crystal; symmetry; system; theory; remark; result
β-Ga2O3:V (C2/m) with [V] = 1.6×10²¹ cm⁻³ (4.17% of the Ga sites); -; charge-neutral periodic doping, site bonded to 6 oxygen atoms, cell fixed to the undoped r2SCAN lattice, dopant site symmetry m, no spin-orbit interaction; DFT-r2SCAN; not checked against measurements; "calculated average majority-spin V d-level energy in the gap above the valence-band edge 2.16 eV; calculated E_d,min − E_V for the majority-spin V d level in the gap 2.01 eV; calculated top of the majority-spin V d level in the gap above the valence band edge 2.33 eV; electron filling of the spin-majority V d-derived gap level 100 %; localization on V of the majority-spin V d level in the gap 86 %"
ordered In0.5Al0.5P; No. 115; Li_Al center; DFT-HSE06; -; emission bandwidth at 300 K for electron capture by a center of charge -1 0.31 eV
t-phase ZrO2 (P42/nmc) doped with 6.25% Sc (cation-site basis) and 3.12% H (anion-site basis); -; unstressed, disorder represented by a single Zr30Sc2O62H2 quasirandom cell; r²SCAN+rVV10; -; "H effective coordination number 2.5; mean bond length at H sites 2.126 Å"
hexagonal La2O3; No. 164; Bi_La center, μ_tot(q = 0) = 0 μB, μ_tot(q = -1) = 1 μB, q = 0 in a metastable atomic configuration; DFT-r2SCAN; "one charge is never the lowest (negative U); the host also self-traps holes; such barriers missed their lab check, and real ones can be far lower"; height of the crossing point above the initial-state minimum in the configuration coordinate diagram, hole capture at q = -1 1.21 eV
F-covered Au(111) at a coverage of 20.6 F atoms/nm², starting from the clean surface; -; 0.87 nm^2 surface supercell; r²SCAN+rVV10; "a rebuilt layer, which a real surface needn't reach; from a provisional projection"; "⟨ICOHP⟩ of intact Au–Au back bonds prior to surface modification (lifted surface Au bearing 4 added F) -0.74 eV; modified-surface mean ICOHP for the intact backbonds to Au at a lifted surface Au atom that binds 4 of the introduced F atoms -0.07 eV"
C2H2 on a C54 TiSi2(131) surface terminated by both Si and Ti atoms (indexed with a < b < c); -; -; detailed balance with unit sticking on rev-vdW-DF2; this method missed its lab check on binding energies; "log10 of the thermal desorption rate constant k_des in s⁻¹ at 200 °C -12.8; log10 of the thermal desorption rate constant k_des in s⁻¹ at 300 °C -7.6; log10 of the thermal desorption rate constant k_des in s⁻¹ at 400 °C -3.9"
gaseous MnO2Cl; -; name: chlorodioxomanganese; binary-encounter-Bethe (BEB) theory on G0W0 levels//ωB97X-D3(BJ); "not checked against measurements; a ground state's spin is unsure"; "maximum total electron-impact ionization cross section 9.26 Å²; electron impact energy at maximum σ_ion 91 eV"
reaction Sc(MeCp)3* → Sc(cyclo[C(CH2)CHCHCHCH])(MeCp)2* + H* on Al/Sc-terminated Al3Sc(111) precovered with 10.3 Sc per nm²; -; cell cross-section 2.03 nm^2; optB88-vdW//rev-vdW-DF2; "the same calculation in rev-vdW-DF2 missed its lab check on clean surfaces' barriers; the surface itself rearranges; only an estimate, as no saddle converged; a reactant or product has no intact minimum; it binds differently on the clean surface"; difference in gas-referenced transition-state energy between the covered and clean surfaces (covered − clean) -3.16 eV
MoP; No. 187; unsupported 0.65-nm-thick nanosheet with (11-20) faces, made, 4 atomic planes, ordered array of 5.6 F adatoms per nm² on the upper surface; PBEsol on rescaled r²SCAN geometries; this method missed its lab check on elements' work functions; mean work function φ (upper and lower surfaces) 5.32 eV
amorphous InGaZnO4; -; "O atom (bonded to 1 In and 3 Zn; 2.71 Å from the defect) at an O vacancy with one H 2.2 Å away (charge -1; as H on metal; the missing O was bonded to 1 Ga and 2 Zn; the metals nearest to the vacant site are Zn at 1.6 Å, Ga at 1.7 Å, Zn at 1.7 Å, Zn at 2.7 Å and Zn at 3.3 Å)"; DFT-r2SCAN; "such values missed their lab check; a learned potential made the glass; it may ionize in a larger cell; metals trap two of the electrons, and in HSE06 such forms are almost never as stable as charge +1; the sign means little, as η is near 1"; "electric quadrupole coupling constant C_Q of the O-17 nucleus 1.93 MHz; quadrupolar asymmetry 0.97"
P diffusion along the Rh(111)/N-terminated WC-type TaN(0001) coincidence interface; -; 16:13 heterointerface supercell, azimuthal angle 13.9°, misfit strain of 1.5% and 1.5% accommodated in TaN; DFT-PBEsol; "the same calculation in r2SCAN missed its lab check; an idealized interface"; "E(substitutional P) − E(most stable P state there) 0.00 eV; relative energy of the substitutional P–vacancy pair on Rh sites, referenced to the most stable P state there 0.16 eV"
Ge on Si's site near the interface of SiO2 on Si0.5Ge0.5(001) strained to Si; -; 1.2 Å into the amorphous SiO2 from interface 1, at a site bonded to 4 O; DFT-r2SCAN; "one site in one model; shallow levels aren't counted"; sole stable charge state within the Si0.5Ge0.5 band gap 0.00 e
In-Zn-O in the amorphous phase (In:Zn at. ratio 5:1); -; "O atom (neighbours In at 2.11 Å (which has 5 O), In at 2.13 Å (6 O), In at 2.30 Å (5 O), In at 2.38 Å (6 O); 1.7 Å from the defect) at an O vacancy (charge +2; the missing O was bonded to 3 In; nearest metals In at 2.0 Å, In at 2.3 Å, In at 2.7 Å, In at 3.2 Å and In at 3.3 Å), broadened by 1 eV, energy scale aligned to the experimental peak of ZnO"; r²SCAN with half a core hole; "such values missed their lab check; a learned potential made the glass"; "oxygen K-edge XAS onset (0.25 Mb cross-section threshold) 531.22 eV; center of gravity of the O K-edge absorption from 528 to 548 eV 538.06 eV; E_peak (O K-edge XAS, peak 1 of 3) 533.1 eV; absorption peak position E_peak at the O K edge (peak 2 of 3) 537.4 eV; E_peak (O K-edge absorption, peak 3 of 3) 540.2 eV"
bixbyite In2O3; -; (N_O + Ge_In) complex, charge +3, C1 symmetry, local vibrational mode: the highest of 2, mainly a stretch of O-N; DFT-r2SCAN; -; "proportion of the vibrational mode's kinetic energy localised on the nitrogen of the defect 0.52; fractional contribution to the kinetic energy of the mode from one oxygen atom located 1.36 Å from the defect nitrogen 0.48; angle between ⟨111⟩ and the displacement of the defect N atom 12 degrees"
the reaction CH2OH* → CHOH* + H* on Al-terminated NiAl(100); -; -; RPBE//rev-vdW-DF2; -; activation energy (E_a) relative to the adsorbed reactant state 1.43 eV
In-Zn-O in the amorphous phase (In:Zn at. ratio 1:1); -; "In atom (bonded to 5 O and 1 H; to 6 O without the defect; 2.00 Å from the defect) at an O vacancy with one H 4.6 Å away (charge -1; as H on metal; the missing O was bonded to 3 In and 1 Zn; the metals nearest to the vacant site are In at 1.7 Å, In at 2.3 Å, In at 2.5 Å, In at 2.5 Å and Zn at 3.5 Å)"; LAK on r²SCAN geometries; "such values missed their lab check, which had only other elements; a learned potential made the glass; it may ionize in a larger cell; metals trap two of the electrons, and in HSE06 such forms are almost never as stable as charge +1"; ¹¹⁵In NMR quadrupolar coupling parameter C_Q 122 MHz
a single Pd adatom at an A step (with a square microfacet) of Pt(111); -; -; transition-state theory on r²SCAN+rVV10 with PBEsol's prefactor; "this method missed its lab check on barriers; the slab's magnetism may be an artefact"; "step-down hop rate per path at 25 °C 1500 s⁻¹; step-down hop rate per path at 100 °C 100000 s⁻¹; step-down hop rate per path at 250 °C 1.3e+07 s⁻¹; step-down hop rate per path at 400 °C 1.9e+08 s⁻¹"
bare NiSi(010), in the setting Pnma, whose b is the shortest axis; -; "F atom (in C4F5; bonded to C; F-C 1.42 Å; one of 4 alike) of reacted hexafluorobutadiene (split into C4F5 (on Ni and Si) and F (on Si)), coverage 0.89 per nm²"; RPBE ΔSCF on r²SCAN+rVV10 geometries; "not checked against measurements; the thin slab distorts; the surface is metastable, as it has a lower form; other products may be lower"; E_B(F 1s) plus adsorbate-free surface work function, minus E_B of F bonded to C in gaseous C4F6 (F–C 1.31 Å) -4.35 eV
clean Cu(111); -; O atom (bonded to C and Sn) of intact adsorbed Sn(OMe)4, at a coverage of 1.14/nm²; r²SCAN+rVV10; partly dissociated, with a bond stretched by over 18%; "d(O–C) 1.42 Å; d(O–Sn) 1.98 Å; z − z(top heavy atom of the adsorbate-free surface) 4.2 Å"
amorphous Ta2O5 with 4.7 OH per nm²; -; "C atom (in C2H3O2; bonded to 2 O and C) of reacted acetic acid (split into C2H3O2 (on Ta) and H (on O)), coverage 0.79 per nm²"; r²SCAN ΔSCF on r²SCAN+rVV10 geometries; "its lab check passed, but had no case like this; one small patch, and a learned potential made the glass; the surface is metastable, as it has a lower form; other products may be lower"; C 1s binding energy (referenced to the vacuum level of the adsorbate-free surface, calibrated to one measured line) 293.25 eV
clean AlN(10-10) slab; -; "surface N atom (bonded to 3 Al, and to W of the adsorbate; 0.1 Å above the adsorbate-free surface's top heavy atom; one of 2 alike) beside reacted W(NtBu)2(NMe2)2 (split into C10H24N3W (on Al and N) and C2H6N (on Al)), at a coverage of 0.59/nm²"; r²SCAN on r²SCAN+rVV10 geometries; other products may be lower; "net Bader charge of the nitrogen atom in the ground state -2.12 e; N Bader charge (core-hole state, incl. hole charge) -1.64 e; spread of the N 1s initial-state shifts across like atoms (highest minus lowest) 0.07 eV"
α-cristobalite SiO2(101) with 4.9 single silanols per nm²; -; "band of the rock of CH3 bonded to Si (mixed with the antisymmetric Si-C stretch of CH3 bonded to Si; the 3rd highest in wavenumber of 3 such; 2 modes per cell) at the reacting site before the step O-SiMe3* + Si2Cl6 → O-Si(SiCl3)Cl2* + SiMe3Cl (earlier: SiMe3(NMe2) binds at O-H and loses NMe2 as HNMe2; SiCl3 = trichlorosilyl), 1.6 nm² cell"; rev-vdW-DF2; "not checked against measurements; less sure, as it couples to atoms that were held"; infrared band strength per cell for out-of-plane polarisation 0.2 km/mol
reactant complex of the gas-phase protolysis Sn(N(CH3)2)4 + CH3OH → Sn(N(CH3)2)3(CH3O) + HN(CH3)2; -; spin multiplicity 1; ωB97X-D3(BJ); -; "scissile Sn–N bond distance 2.04 Å; Mayer bond order (MBO) of the Sn–N bond cleaved during the reaction 0.76; scissile H–O bond distance 0.98 Å; Mayer bond order (MBO) of the H–O bond cleaved during the reaction 0.92; Sn–O separation for the bond created by the reaction 3.97 Å; Mayer bond order of the Sn–O bond formed in the reaction 0.00"
one Mn adatom on the Ag(111) surface biaxially compressed by 3%; -; -; DFT-PBEsol; not checked against measurements; minimum activation energy for surface diffusion by hopping 0.043 eV
zircon-type HfSiO4; -; Pd_Si center, using elemental reference phases for the atomic chemical potentials; DFT-HSE06; "a hybrid suits this metal reservoir poorly; not checked against measurements"; "defect formation energy at mid-gap 10.18 eV; energetically most favorable charge state, Fermi level halfway between VBM and CBM -1 e; charge-state +1 formation energy (E_F at the VB maximum) 10.37 eV; charge-state 0 formation energy (E_F at the VB maximum) 11.46 eV; charge-state -1 formation energy (E_F at the VB maximum) 13.81 eV; charge-state -2 formation energy (E_F at the VB maximum) 17.49 eV"
an As dangling bond (backed by one Al, one Ga and one In) with added S near the interface of Al2O3 on As-terminated In0.5Ga0.5As(001); -; 0.8 Å into the In0.5Ga0.5As from interface 2, the lower As-terminated (001) face of In0.5Ga0.5As against Al2O3; HISS; "one site in one model; the carrier is trapped on other atoms nearby; the site was built around H, so may be tight; a lower structure may be missing; the passivant also bonds to other atoms; not checked against measurements"; detachment energy of sulfur as a free atom, with the charge state staying at 0 3.55 eV
the reaction CH3CHCH2N(CH3)CH3* → CH3CHCHN(CH3)CH3* + H* on Al/Cu-terminated θ-CuAl2(101); -; -; optB88-vdW//rev-vdW-DF2; not checked against measurements; reaction energy for separately adsorbed reactants and products 0.47 eV
hydroxylated monoclinic-phase HfO2 (-111), OH site density 2.3 per nm² terminal plus 2.3 per nm² bridging; -; reaction O-H* + FeCp2 → O-Fe(C5H5)* + CpH (first ligand exchange), periodic surface cell, 1.31 nm²; RPBE//r²SCAN+rVV10; "r2SCAN+rVV10 missed its lab check on barriers; a spin crossing wasn't calculated; its electronic state is in doubt; the path was followed in a higher electronic state"; "E_a (relative to the adsorbed state) 2.62 eV; transition-state energy relative to the separated reactants 2.94 eV; reverse activation energy from the adsorbed products 0.67 eV; ΔE‡_overall, largest rise from any state to a subsequent one, desorption step included 2.94 eV"
product complex of the gas-phase ligand exchange RhF6 + SiH3N(CH3)2 → Rh(N(CH3)2)F5 + SiH3F; -; 2S + 1 = 4; ωB97X-D3(BJ); -; "entropy relative to the separated reactants at 298 K and 1 bar -124.0 J/(mol K); net charge of the first reactant fragment from Hirshfeld population analysis -0.51 e; net spin population on the first reactant fragment 2.03"
dissociation step *Hf(NH2)I3 → *HfI3 + *NH2 on the (100) facet of HfN terminated by both Hf and N; -; -; rev-vdW-DF2; this method missed its lab check; activation energy (E_a) relative to the adsorbed reactant state 1.43 eV
h-BN; P63/mmc; Be on B's site next to a vacancy of B, at the measured lattice, charge -1, spin 1/2, about C1 symmetry, nucleus: N with 2 B at 1.39 to 1.41 Å, with the most spin; r²SCAN on HSE06 geometries; -; "¹⁴N nuclear quadrupole coupling constant 4.43 MHz; ∫(ρ↑ − ρ↓) dV over the atom's Voronoi cell 0.806 electrons"
gas-phase protolysis NbH3Cp2 + HI → NbH2Cp2I + H2; -; -; transition-state theory with Eckart tunneling on PW6B95-D3(BJ)//ωB97X-D3(BJ); the same calculation in ωB97M-V missed its lab check on rates; "base-10 logarithm of the limiting high-pressure rate constant k_∞ in cm³ molecule⁻¹ s⁻¹ at 100 °C -16.8; base-10 logarithm of the limiting high-pressure rate constant k_∞ in cm³ molecule⁻¹ s⁻¹ at 200 °C -15.9; base-10 logarithm of the limiting high-pressure rate constant k_∞ in cm³ molecule⁻¹ s⁻¹ at 300 °C -15.2; base-10 logarithm of the limiting high-pressure rate constant k_∞ in cm³ molecule⁻¹ s⁻¹ at 400 °C -14.7"